DFT results

bare β-Si$_{3}$N$_{4}$ (0001) surface, Al atom (bonded to 3 N of the surface) of reacted AlMe2(OiPr) (split into Al (on N), 2 × CH3 (on Si) and C3H7O (on Si)), θ = 0.67 nm⁻² / HSE06 ΔSCF on r2SCAN+rVV10 geometries (remark: not checked against measurements; the surface is metastable, as it has a lower form; other products may be lower) / core-level Al 2p3/2 binding-energy shift (relative to Al bonded to O and 2 C in gaseous AlMe2(OiPr)) 0.94 eV
clean (111) surface of palladium, C atom (bonded to 3 C and Ru) of intact adsorbed Ru(EtCp)2, θ = 0.95 nm⁻² / r2SCAN ΔSCF on r2SCAN+rVV10 geometries (remark: not checked against measurements; partly dissociated, with a bond stretched by over 18%) / core-level C 1s binding-energy shift (relative to C bonded to 3 C and Ru in gaseous Ru(EtCp)2, after adding the adsorbate-free surface's work function) -0.05 eV / initial-state part of the C 1s shift (relative to C bonded to 3 C and Ru in gaseous Ru(EtCp)2, after adding the adsorbate-free surface's work function) 2.25 eV / final-state (screening) part of the C 1s shift (relative to C bonded to 3 C and Ru in gaseous Ru(EtCp)2, after adding the adsorbate-free surface's work function) -2.30 eV
alpha-quartz SiO$_{2}$ in P3$_{2}$21, no. 154, Si-site P neighboring Si-site P, N↑ − N↓ equivalent to 1 μB at q = +1 and 0 μB at q = 0 / DD-r2SCAN (remark: one charge is never the lowest (negative U); one vibration describes it poorly; such barriers missed their lab check, and real ones can be far lower) / classical capture barrier from the configuration-coordinate curves (electron capture at charge +1) 0.82 eV / Marcus capture barrier (electron capture at charge +1) 0.70 eV / Marcus capture barrier (hole capture at charge 0) 0.90 eV
2×1-reconstructed (100) face of silicon with each row consisting of identically oriented OH–Si–Si–H dimers, band of the Si-H stretch of SiH bonded to three Si (2 modes per cell) at the reacting site after the step O-H* + O-MoO2Cl* → (O)2MoO2* + HCl (earlier: MoO2Cl2 binds at O-H and loses Cl as HCl), 1.2 nm² surface cell / r2SCAN+rVV10 (remark: not checked against measurements; the product may have lower forms) / infrared intensity (per cell, field normal to the surface) 23 km/mol
single W adatom on the Mo(110) surface alloy with 25 at.% Zn in the outermost layer / r2SCAN+rVV10 (remark: the added element's arrangement is assumed) / distance to the nearest Mo atom (at its lowest site) 2.38 Å / height above the clean surface's outermost atom (at its lowest site) 1.59 Å / Bader charge (at its lowest site) -0.18 e / magnitude of its Hirshfeld spin moment (at its lowest site) 0.00 μB
near-interface Sn_Ga in an a-HfO$_{2}$/a-InGa$_{3}$Zn$_{2}$O$_{8}$ stack, 4-coordinated site (all O) in amorphous InGa$_{3}$Zn$_{2}$O$_{8}$, 0.4 Å away from interface 2 / HISS (remark: one site in one model; shallow levels aren't counted) / stable charge with the Fermi level at the VBM of amorphous InGa3Zn2O8 1 e / stable charge with the Fermi level at the CBM of amorphous InGa3Zn2O8 -1 e
hydroxylated (0001) surface of α-Al$_{2}$O$_{3}$ with a bridging OH density of 15.3 nm⁻², O atom (bonded to C and Al; accepting an H bond from O; one of 3 alike) of intact adsorbed Al(OMe)3, θ = 0.73 nm⁻² / PBEsol ΔSCF on r2SCAN+rVV10 geometries (remark: its lab check passed, but had no case like this) / core-level O 1s binding energy (from the vacuum level of the adsorbate-free surface, calibrated to one measured line) 536.12 eV / core-level O 1s binding-energy shift (relative to the substrate's own line) 1.78 eV
amorphous InGaO_x (In/Ga = 1/2), Ga atom (bonded to 4 O; 3.50 Å from the defect) at an O vacancy holding one H (charge +1; as H on metal; the missing O was bonded to 2 In and 1 Ga; nearest metals Ga at 1.9 Å, In at 2.7 Å, Ga at 3.0 Å, Ga at 3.2 Å and In at 3.2 Å) / r²SCAN (remark: not checked against measurements; a learned potential made the glass; without the cell's charged background, about 0.2 eV higher per unit of positive charge; with the core hole its sign may differ) / initial-state Ga 1s binding-energy shift (relative to its element's mean in the defect-free film) 0.17 eV / initial-state Ga 1s binding-energy shift (relative to the same atom without the defect) -0.07 eV
clean β-Mo$_{2}$N(001) surface, etch step *Mo + *NH2 + HF(g) → *Mo-F + NH3(g) (HF turning NH2 into NH3; once the site has reacted with 2 HF), 1.44 nm² supercell / r2SCAN+rVV10 (remark: not checked against measurements; a barrierless path may exist; a higher saddle may lie on the way; r2SCAN+rVV10's magnetism here may be an artefact; the surface is metastable, as it has a lower form) / activation barrier (from the adsorbed state) 0.46 eV / transition-state energy (relative to the separated reactants) -0.50 eV / reverse barrier (from the adsorbed products) 1.09 eV
polar orthorhombic (Pca21) Hf0.5Zr0.5O2 with La on 6.25% of the cation sites and Ta on 6.25% of the cation sites, clamped to the polar phase's (001) plane at 0% biaxial strain, in its own lowest orientation, one quasi-random Hf14Zr14La2Ta2O64 cell / GGA-PBEsol (remark: not checked against measurements) / shortest edge of the pseudocubic cell 5.072 Å / middle edge of the pseudocubic cell 5.092 Å / longest edge of the pseudocubic cell 5.263 Å
a-InGaZnO$_{4}$ cooled at a rate of 270 × 10¹² K/s, O atom (bonded to 3 In and 1 Zn; to 4 In and 1 Zn without the defect; 3.03 Å from the defect) at an O vacancy with one H 3.5 Å away (charge -1; as H on metal; the missing O was bonded to 1 In and 3 Zn; the metals nearest to the vacant site are In at 1.6 Å, In at 1.8 Å, Zn at 2.0 Å, Zn at 3.6 Å and In at 3.9 Å) / r²SCAN (remark: such values missed their lab check; a learned potential made the glass; metals trap two of the electrons, and in HSE06 such forms are almost never as stable as charge +1; includes a lasting rearrangement of the glass) / quadrupole coupling C_Q of ¹⁷O 3.95 MHz / field-gradient asymmetry η 0.78
slab model of the antipolar orthorhombic Pbca Hf$_{0.5}$Zr$_{0.5}$O$_{2}$ (001) surface (free-standing, 6 cation layers), indexed on a 10.0 × 5.2 × 5.1 Å cell, Hf and Zr in alternate planes, bare, doped with 1 La for Hf and 1 interstitial H per 53 Å² cell, dopants in the outermost cation layer / r2SCAN+rVV10 (remark: not checked against measurements; includes a lasting rearrangement of the host; the k-mesh can miss a band edge) / ionisation energy (face near the dopants) 6.60 eV / ionisation energy (far face) 7.07 eV / electron affinity (face near the dopants) 2.62 eV / electron affinity (far face) 3.09 eV / calculated band gap (counting any surface states) 3.98 eV
zinc-blende BN, B-site C neighboring N-site S, charge +1, spin 1/2, about C3v symmetry, nucleus: N with 4 B at 1.53 to 1.58 Å, 4.39 Å from the atom with the most spin, mean of 3 alike / PBEsol on HSE06 geometries / isotropic ¹⁴N hyperfine coupling a 2.93 MHz / axial ¹⁴N hyperfine coupling b (A∥ = a + 2b) 0.39 MHz / net spin on the atom (in its Voronoi cell) 0.009 electrons
amorphous InZnO_x (In/Zn = 5/1), O atom (bonded to 3 In; 3.69 Å from the defect) at an O vacancy with one H 2.1 Å away (charge -1; as H on metal; the missing O was bonded to 3 In; the metals nearest to the vacant site are In at 1.7 Å, In at 1.8 Å, In at 2.2 Å, In at 3.6 Å and In at 3.9 Å) / LAK on r2SCAN geometries (remark: such values missed their lab check; a learned potential made the glass; the structure isn't a minimum in HSE06; metals trap two of the electrons, and in HSE06 such forms are almost never as stable as charge +1) / quadrupole coupling C_Q of ¹⁷O 5.32 MHz
transfer of one hydrogen atom from Si$_{3}$H$_{8}$* to the surface, leaving SiH$_{3}$SiH$_{2}$SiH$_{2}$*, on NiSi(111) (Ni/Si-terminated, 2.6 preadsorbed PF$_{3}$/nm²), supercell area of 1.16 nm² / RPBE//rev-vdW-DF2 (remark: any barrier to entering the layer is left out) / energy of the transition state relative to the gas-phase reactant 1.14 eV
Ca-Ge co-doped h-BN-like AlN (25% Ca, 25% Ge of cation sites), constrained to be planar, unstressed, disorder represented by a single Al$_{24}$Ca$_{12}$Ge$_{12}$N$_{48}$ quasirandom cell / r2SCAN+rVV10 (remark: not checked against measurements) / lattice constant a 3.465 Å / lattice constant c 4.433 Å